Computed values

DFT-r2SCAN run on AuSc4AsSe2 in P2/m finished: unscreened plasma energy of free electrons = 2.84 eV, least unscreened plasma energy over polarisations = 2.72 eV, lowest plasmon = 16.28 eV, sunlight absorbed by an opaque piece = 55 %, daylight through a 10 nm film = 44 %, width of hyperbolic range = 0.00 eV